Calculated properties

According to GGA-PBE, K2AgFeF6 (Fm-3m) (remark: not the ground state) has a lattice constant a of 8.737 Å, a density of 3.544 g/cm³, a mean distance to the nearest neighbour of 2.238 Å, a shortest distance from Ag to its first shell of neighbours of 2.399 Å and a longest distance from Ag to its first shell of neighbours of 2.399 Å.

According to GGA-PBEsol, Sr2TiSnO6 (P4/mmm) has a calculated smallest direct gap of 2.295 eV.